[HSE] missing silicon atom near the interface of pseudomorphic Si0.5Ge0.5 on Si(001), 2.1 Å into Si0.5Ge0.5 from interface no. 1, site having 2 Ge and 2 Si atoms as bonding partners (remark: one site in one model; this method missed its lab check): one third of the trace of the 29Si hyperfine tensor A, atom with the most spin, charge state -1 = -395.9 MHz
[RPBE ΔSCF on r2SCAN+rVV10 geometries] Mo(110) with one threefold-site O atom per two top-layer Mo atoms (2×1 periodicity), O atom (bonded to S, and to Mo of the surface) of intact adsorbed MeSO3H, 0.89 nm⁻² coverage (remark: its lab check passed, but had no case like this; at best metastable, as a reacted form is lower): binding energy Eb of the oxygen 1s level with respect to the Fermi energy after calibration to one experimental line = 532.18 eV
[DD-r2SCAN] beta-Si3N4, oxygen interstitial paired with an oxygen interstitial, global-minimum configuration found for each charge state (remark: not checked against measurements): (0/−1) charge transition level above the VBM = 2.34 eV, dε(0/-1)/dP, referenced to the VBM = -6 meV/GPa, pressure coefficient of the (0/-1) transition level relative to the conduction band, as depth below the CBM = 20 meV/GPa
[r2SCAN+rVV10 on r2SCAN geometries] Li-atom interstitial in amorphous SiCN:H film material with hydrogen concentration of 39 at.%, lowest-energy site per supercell, averaged over supercells (remark: not checked against measurements; the glass is a bond-switching model; charge or spin leaves the guest in some cells): (+1/0) charge transition level above the VBM = 2.72 eV